Computed values

PdPb2 [I4/mcm], (101) surface, 9.1 Å film by DFT (PBE) → electronic density of states near the Fermi level (within about 0.2 eV) 0.592 states/eV per atom
Cd3S2Se [P3m1, #156], neutral vacant sulfur site (site 1 of 4), periodic cell with 36 atoms by DFT (PBEsol) → mean radial displacement of the defect's first coordination shell (positive outward) -0.372 Å, largest displacement magnitude among host-lattice atoms 0.817 Å
R8 silicon (11-20), 7.0 Å thick hydrogen-passivated film by DFT-LDA → IP 4.93 eV
GaAlN2 [P3m1, #156] by DFT (PBEsol) → length of lattice vector a 3.148 Å, unit-cell edge length c 5.100 Å, mass density 4.731 g/cm^3, average nearest-neighbor distance 1.910 Å, minimum interatomic distance 1.899 Å
NiTeSe [P3m1, #156], neutral selenium on the tellurium site, periodic cell with 27 atoms by DFT (PBEsol) → mean radial displacement of the defect's first coordination shell (positive outward) -0.045 Å, largest displacement magnitude among host-lattice atoms 0.056 Å
CoFe (11-20) [P-6m2, #187], 6.1 Å thick layer by DFT (PBEsol) (remark: doubtful) → net magnetic moment μ 2.26 μB/atom
MgZnSSe [P3m1, #156], iron atom occupying a zinc lattice site (site 3 of 4), doped with 25% iron by DFT (PBE) → length of lattice vector a 4.031 Å, unit-cell edge length c 26.47 Å, mean dopant–neighbour distance over the 4 closest atoms 2.438 Å, relative change in mean atomic volume -0.370 %
Cu2ScN2I [I-4m2], (100) surface, 6.1 Å film by DFT (PBE) → average nearest-neighbor distance 2.128 Å, slab thickness d between the centres of the outermost atoms 6.085 Å, minimum interatomic distance 1.865 Å
Hf3ZrO8 [Amm2, #38], neutral vacant oxygen site (site 2 of 6), pure-element reservoirs, 24-atom supercell by DFT (PBE) → defect formation enthalpy ΔHf 6.32 eV
CsCl-type LiHg by r2SCAN meta-GGA → electronic density of states near the Fermi level (within about 0.4 eV) 0.305 states/eV per atom
BST50 [P4mm, #99], sodium atom occupying a strontium lattice site, 1 of 4 replaced by DFT (PBE) → substitutional energy 4.39 eV
rutile hafnium oxide (001) [P4_2/mnm, #136], 8.0 Å thick layer by DFT (PBEsol) → EA 2.01 eV [observed: HfO2 (phase not stated): electron affinity 2.5 eV]